We ran DD-r²SCANH on TeO2 (C2/c) (+3% shear strain between [100] and [010]) and found that its theoretical energy band gap is 4.7 eV. Experimentally, unstrained TeO2 (α, P41212) has an optical gap of 3.75 eV.
We ran HSE06+D3 on C6H5BrN2 (P-1) (at 4 GPa) and found that its theoretical lowest direct band-gap energy E_dir is 2.883 eV.
When orthorhombic I (Cmce) is calculated with DFT (LDA), the reciprocal of the direction-averaged inverse hole effective mass is 0.114 m₀.
We ran hybrid DFT (HSE06) on Pd₃Ni₇ (C2/m) and found that its N(E) within ~0.2 eV of E_F is 0.268 states/eV per atom, its electron spin polarization in an energy window around E_F is -27.30 % and its highest spin magnetic moment among all atomic sites is 1.016 μ_B.